Compound & System & Method & Remark & Result \\
\hline
one additional O atom incorporated in an amorphous Ru$_{50}$Zr$_{50}$ matrix & one amorphous cell, energetically most favourable site, Zr 2.08 Å, Zr 2.08 Å, Zr 2.15 Å, Zr 2.40 Å, Zr 2.47 Å nearby & r²SCAN & a learned potential made the glass & lowest of the three O vibrational frequencies with host atoms fixed 215 cm⁻¹; O vibrational frequency (host atoms fixed, middle of three modes) 457 cm⁻¹; highest of the three O vibrational frequencies with host atoms fixed 526 cm⁻¹ \\
O/Pd(111) penetration TS & 5.0 atoms of O per nm² adsorbed (3 per cell), weakest-bound atom between its most favourable site at most 2.15 Å below the surface and its most favourable site 2.15–4.3 Å below, the others remaining on the surface & rev-vdW-DF2 & - & vibrational wavenumber of O in the frozen host (lower of two modes normal to the path) 627 cm⁻¹; O vib. freq. (fixed host, higher of 2 modes ⊥ to path) 629 cm⁻¹ \\
one additional O atom incorporated in an amorphous WSi$_{2}$ matrix & in one cell, at the most stable site, with nearby atoms Si 1.68, Si 1.71, W 2.29 Å away & r²SCAN & a learned potential made the glass & lowest of the three O vibrational frequencies with host atoms fixed 256 cm⁻¹; O vibrational frequency (host atoms fixed, middle of three modes) 417 cm⁻¹; highest of the three O vibrational frequencies with host atoms fixed 768 cm⁻¹ \\
an extra O atom in amorphous Ti38B25N37 & in one cell, at the most stable site, with nearby atoms Ti 1.91, Ti 1.94, Ti 2.05, Ti 2.07 Å away & r²SCAN & a learned potential made the glass & lowest of the three O vibrational frequencies with host atoms fixed 293 cm⁻¹; O vibrational frequency (host atoms fixed, middle of three modes) 576 cm⁻¹; highest of the three O vibrational frequencies with host atoms fixed 623 cm⁻¹ \\